First-principles data

Within PET-OMat-S (machine-learned potential), ordered Al0.8In0.2N in Immm, no. 71 is found to have a lowest optical phonon at the zone centre (negative if imaginary) of -170.1 cm⁻¹.
Within GGA-PBEsol, CsICl2 in R-3m, no. 166 is found to have a lowest optical phonon at the zone centre (negative if imaginary) of 41.71 cm⁻¹.
NbHfSr2O6 in I4/m, no. 87 was studied in SevenNet-0 (machine-learned potential), where its lowest optical phonon at the zone centre (negative if imaginary) equals -39.18 cm⁻¹.
Within GGA-PBE, WC-type NbN (uniaxially strained by -1% along [0001]) is found to have a lowest optical phonon at the zone centre (negative if imaginary) of 517.2 cm⁻¹.
Within PET-OMAD-S (machine-learned potential), K3Cl2Br in I4/mmm, no. 139 ([110] axis strained by +3%, remaining dimensions unchanged) is found to have a lowest optical phonon at the zone centre (negative if imaginary) of 39.75 cm⁻¹.
AgMg in R-3m, no. 166 (-3% (0001) biaxial strain) was studied in LDA, where its lowest optical phonon at the zone centre (negative if imaginary) equals 121.9 cm⁻¹.
TaSbO5 in I4mm, no. 107 was studied in PET-OMat-S+D3(BJ) (machine-learned potential), where its lowest optical phonon at the zone centre (negative if imaginary) equals -153.1 cm⁻¹.
Within GGA-PBE, In2O in Pn-3m is found to have a lowest optical phonon at the zone centre (negative if imaginary) of -86.83 cm⁻¹.
Within GGA-PBE, MoC2 in P6222 is found to have a lowest optical phonon at the zone centre (negative if imaginary) of -460.8 cm⁻¹.
CrNbCN in P3m1, no. 156 was studied in GGA-PBE, where its lowest optical phonon at the zone centre (negative if imaginary) equals 239.6 cm⁻¹.
RuTiO4 in P-421m, no. 113 (uniaxially strained by +0.5% along [001]) was studied in GGA-PBE, where its lowest optical phonon at the zone centre (negative if imaginary) equals 90.70 cm⁻¹.
Within PBE+D3(BJ), Sb2S3 in C2/m is found to have a lowest optical phonon at the zone centre (negative if imaginary) of 39.59 cm⁻¹.
Within PBE+D3(BJ), BiMg2Br in R3m, no. 160 is found to have a lowest optical phonon at the zone centre (negative if imaginary) of 33.68 cm⁻¹.
tetragonal BaTiO3 in P4mm was studied in MACE-MPA-0 (machine-learned potential), where its lowest optical phonon at the zone centre (negative if imaginary) equals -149.9 cm⁻¹.
Within MACE-MPA-0 (machine-learned potential), Cu2AlBC2 in P-6m2 is found to have a lowest optical phonon at the zone centre (negative if imaginary) of -375.3 cm⁻¹.
ordered InAs0.5P0.5 in P-4m2, no. 115 was studied in GGA-PBE, where its lowest optical phonon at the zone centre (negative if imaginary) equals 57.60 cm⁻¹.
Zr2CN in P4/mmm, no. 123 ([001] axis strained by +3%, remaining dimensions unchanged) was studied in LDA, where its lowest optical phonon at the zone centre (negative if imaginary) equals 208.6 cm⁻¹.
orthorhombic TaNaO3 in Pnma, no. 62 (P = 2 GPa) was studied in GGA-PBEsol, where its lowest optical phonon at the zone centre (negative if imaginary) equals 62.30 cm⁻¹, its mean electronic relative permittivity equals 5.333 and its long-wavelength refractive index (mean over directions) equals 2.309.
Within PBE+D3, CdSiN2 in R3m, no. 160 (P = 4 GPa) is found to have a lowest optical phonon at the zone centre (negative if imaginary) of 107.3 cm⁻¹.
ZB GaAs (+2.25% [110]/[001] shear strain) was studied in optB88-vdW, where its lowest optical phonon at the zone centre (negative if imaginary) equals 249.7 cm⁻¹.
Within GGA-PBEsol, Ta2YLuO8 in C2, no. 5 is found to have a lowest optical phonon at the zone centre (negative if imaginary) of 107.4 cm⁻¹.
Within GGA-PBE, cubic TiSrO3 in Pm-3m, no. 221 (+2% biaxial strain in (110), no Poisson relaxation) is found to have a lowest optical phonon at the zone centre (negative if imaginary) of -224.2 cm⁻¹, a mean electronic relative permittivity of 6.436 and a long-wavelength refractive index (mean over directions) of 2.537. Experimentally, unstrained TiSrO3 (Pm-3m) has a refractive index of 2.417 (at 580 nm). Experimentally, unstrained TiSrO3 (perovskite, Pm-3m) has an electronic permittivity of 5.2.
Within GGA-PBE, SnPbSTe in Pmmn, no. 59 (uniaxially strained by -1.2% along [001]) is found to have a lowest optical phonon at the zone centre (negative if imaginary) of -57.18 cm⁻¹.
tetragonal SrC2 (uniaxially strained by +3% along [110]) was studied in PBEsol+D4, where its lowest optical phonon at the zone centre (negative if imaginary) equals 153.7 cm⁻¹.